| Crystal | Space group | Case | Theory | Result |
|---|---|---|---|---|
| cubic ordered Ge0.75Sn0.25 | Fm-3m | - | LDA | DOS near EF (about ±0.2 eV) 0.525 states/eV per atom; average Fermi velocity 12.23 10⁵ m/s |
| orthorhombic Ni3AgCu2Bi2 | Pmm2 | -0.8% uniaxial strain along [010] | GGA-PBE | DOS near EF (about ±0.2 eV) 0.629 states/eV per atom; elastic strain energy 0.193 meV atom⁻¹; longitudinal stress in uniaxial tension (+) or compression (−) -0.339 GPa |